β-cristobalite SiO2 (I-42d), +1.6% biaxial strain in the (001) plane by MS2 → strain-induced change in total energy 0.972 meV atom⁻¹, ⟨σ∥⟩ (tension positive) 0.697 GPa
orthorhombic ZnGeN2, +2% uniaxial strain along [100] by GLLB-SC → theoretical Eg^dir 3.015 eV [measured: unstrained ZnGeN2 (orthorhombic, Pna21): band gap = 3.3 eV (direct)]
tetragonal SrMg2PtIn (I4mm) by PET-OMat-S (machine-learned potential) → elastic modulus C44 23.71 GPa, ν (Hill average) 0.332, polycrystalline P-wave velocity 3.401 km s⁻¹, polycrystalline transverse sound velocity 1.706 km s⁻¹, θD^el 194.2 K
monoclinic Na4PdPtSe4 (Cm) by PBEsol → orientationally averaged effective hole mass (harmonic average) 1.053 m0, polycrystalline shear modulus in the Voigt-Reuss-Hill approximation 13.71 GPa, Young's modulus (Voigt–Reuss–Hill average) 36.37 GPa, highest Gamma-point phonon wavenumber of the calculated cell 239.3 1/cm, ΔE_mix vs. Cmc21 Na2PtSe2 and Cmc21 Na2PdSe2 0.027 meV atom⁻¹, ν (Hill average) 0.326
monoclinic Y2ZrZn3 (C2/m) by r2SCAN+SOC → N(E) within ~0.4 eV of EF 0.834 states/eV per atom
orthorhombic ordered InP0.8Sb0.2 (Imm2), -1.2% biaxial strain in the (100) plane by GFN1-xTB (tight binding) → volume 27 Å³/atom
rhombohedral AgFe2IO6 (R3) by PBEsol → lowest q = 0 optical phonon frequency ν_opt (minus sign if imaginary) 78.52 1/cm
L12 VPd3, +1.6% biaxial strain in the (111) plane by r2SCAN (remark: not the ground state; without LO-TO splitting) → highest Γ-point phonon frequency 206 1/cm
rhombohedral SrAu2In (R-3m) by SOGGA11 → N(E) within ~0.2 eV of EF 0.449 states/eV per atom, mean Fermi velocity ⟨vF⟩ 8.751 10⁵ m/s
cubic Ca4Po3Te (Pm-3m), +3.6% biaxial strain in the (001) plane, other dimensions held by LDA (VWN) → theoretical Eg^dir 1.480 eV
hexagonal ZnS (P6_3mc), at 10 GPa by r2SCAN → lattice constant a 3.682 angstrom, cell parameter along the c axis 42.14 angstrom, crystal density 4.578 g/cm^3, average nearest-neighbor distance 2.255 angstrom [measured: ZnS (phase not stated) at ambient pressure: density = 4 g/cm³ (pigment)]
SrCaPt3Zn (R3m), +1.5% uniaxial strain along [1-100] by HSE06 → theoretical Eg 0.0 eV
monoclinic Gd3RbTl2S6 (C2/m) by PET-OMat-S (machine-learned potential) → formation energy from the elements -1.6 eV atom⁻¹
BeTe (P42/mnm) by GW (G₀W₀@r2SCAN) → energy at which optical absorption first reaches 10 per micrometre 4.677 eV, reflectance (589 nm) 19.63 %, refractive index n (λ = 589 nm) 2.591, optical extinction coefficient at a wavelength of 589 nm 0.000, refractive index n (λ = 193 nm) 2.762, optical extinction coefficient at a wavelength of 193 nm 3.199 [measured: BeTe (F-43m): refractive index = 2.65 (at 589 nm)]
rhombohedral ordered Si0.5Ge0.5 (R-3m), +3% biaxial strain in the (11-20) plane by r2SCAN → lowest q = 0 optical phonon frequency ν_opt (minus sign if imaginary) 61.40 1/cm
tetragonal TiS2 (P4_2/mnm) by PBEsol → lowest q = 0 optical phonon frequency ν_opt (minus sign if imaginary) 54.28 1/cm